According to Boltzmann equation in r2SCAN, with B's mass set to 114.8, BCu₂InS₄ in I4̄, tetragonal (temperature: 300, mass of: B, mass: 114.8) has a mean lattice thermal conductivity at 300 K by the Boltzmann equation in r2SCAN, with one element's mass changed of 4.11 W/(m K), a lattice thermal conductivity in its best direction at 300 K by the Boltzmann equation in r2SCAN, with one element's mass changed of 4.17 W/(m K), a lattice thermal conductivity in its worst direction at 300 K by the Boltzmann equation in r2SCAN, with one element's mass changed of 3.98 W/(m K), a ratio of the best direction's lattice thermal conductivity to the worst's at 300 K by the Boltzmann equation in r2SCAN, with one element's mass changed of 1.05, a mean lattice thermal conductivity with one isotope of each element at 300 K by the Boltzmann equation in r2SCAN, with one element's mass changed of 4.15 W/(m K) and a mean width of the phonons, as a share of their frequency, at 300 K by the Boltzmann equation in r2SCAN, with one element's mass changed of 2.89 %.
According to r2SCAN, zinc aluminum rhodium oxide (Zn₃AlRhO₆) in R3m, rhombohedral has a density of 5.86 g/cm³, an energy above competing phases of 41 meV/atom and a cohesive energy of 4.61 eV/atom.
According to r2SCAN, manganese titanium sulfide (MnTi₂S₆) in P3̄1m, trigonal has a volume of 20.1 Å³/atom.
At the r2SCAN level, hafnium iridium nitride (Hf₂IrN₂) in I4/mmm, tetragonal shows a highest vibration at Γ, without the longitudinal shift of 708 cm⁻¹, a lowest optical vibration of 112 cm⁻¹ and a root-mean-square frequency of the vibrations of 357 cm⁻¹.
At the r2SCAN level, LuYO2(O2) in Cm shows a lattice thermal conductivity in its best direction at 300 K by the Boltzmann equation in r2SCAN of 17.87 W/(m K).
According to r2SCAN, intermetallic NbNi₄ in I4/m, tetragonal has an energy of formation of -0.17 eV/atom.
According to HSE06+D3, tin telluride (Sn₅Te₆) in R3̄m, rhombohedral has a share of the heat-carrying phonons' scattering that is by four-phonon collisions at 300 K by the Boltzmann equation in HSE06 of 8.5 % and a free path beyond which half of the heat is carried at 300 K by the Boltzmann equation in HSE06 of 21.5 nm.
According to G₀W₀@r2SCAN, SrCdBi2 in I4/mmm has a narrowing of the bands at the Fermi level by G0W0 from r2SCAN of -5 %, an occupied bandwidth by G0W0 from r2SCAN of 5.40 eV and a quasiparticle weight Z at the Fermi level by G0W0 from r2SCAN of 0.719.
At the HSE06 level, nickel vanadium oxide (NiV₂O₆) in P1̄, triclinic (remark: with a line 70% as strong at 924 cm⁻¹) shows a frequency of the strongest Raman line in HSE06 of 1063 cm⁻¹.
According to r2SCAN+rVV10, Mo3Te3Br in R-3 has a volume of 25.9 Å³/atom.
According to r2SCAN+rVV10, Y2AuIn in Fm-3m has a shear modulus of 32 GPa and a Young's modulus of 84 GPa.
At the r2SCAN, from the optical spectrum level, scandium iridium boride (ScIr₃B₂) in P6̄2m, hexagonal shows a plasma energy of the free electrons of 3.57 eV.
At the HSE06 level, cesium bismuth molybdenum oxide (CsBiMo₂O₈) in P2/c, monoclinic shows a calculated band gap of 3.54 eV.
At the r2SCAN+rVV10 level, indium gallium sulfide (InGaS₃) in P6₁, hexagonal shows a net moment of 0.00 μB/atom.
According to r2SCAN, the (100) spinel Al₂S₄Zn surface (remark: may be polar) has a surface energy of 0.87 J/m2.
At the r2SCAN, for the best-conducting or the mean polarisation level, CSe₂Ti₆ in P6̄2m, hexagonal (remark: above a zero of ε1 at 0.69 eV that is too damped to count) shows an energy of the lowest plasmon for the best-conducting or the mean polarisation of 11.21 eV.
According to r2SCAN, LiPd5 in C2/m has a shear modulus of 52 GPa and a Young's modulus of 140 GPa.
According to HSE06, copper tantalum telluride (Cu₃TaTe₄) in P4̄3m, cubic has a calculated least direct gap of 2.25 eV.
At the r2SCAN level, tungsten technetium silicide (WTc₂Si) in Fm3̄m, cubic shows an energy of formation of -0.32 eV/atom.
At the AMSET without the carriers' screening of phonons (r2SCAN's bands fitted to HSE06's, with spin-orbit coupling) level, magnesium cadmium oxide (Mg₂CdO₃) in P3̄m1, trigonal shows a mobility of electrons at 900 K by AMSET of 13 cm²/(V s), a peak power factor with electrons at 900 K by AMSET of 2.1 μW/(cm K²), a Seebeck coefficient with 10¹⁹ electrons per cm³ at 900 K by AMSET of -271 μV/K, a peak figure of merit with electrons at 900 K for an assumed lattice of 0.16, a mobility of electrons at 900 K by AMSET along the second-best axis of 13 cm²/(V s) and a rate at which polar phonons scatter electrons in the pure crystal at 900 K of 373.1 per ps.
According to r2SCAN+U, double perovskite Ca2FeWO6 in P21/c has a calculated band gap of 1.77 eV.
According to r2SCAN, terbium aluminum germanide (Tb₂AlGe₃) in Pnma, orthorhombic has an energy of formation of -0.73 eV/atom.
According to r2SCAN+rVV10, Ag₂GeMgO₄ in Pc, monoclinic has an energy of formation of -1.51 eV/atom.
At the r2SCAN+rVV10 level, the (110) surface of LiSi2N3 in Cmc21 shows a surface energy of 2.05 J/m2.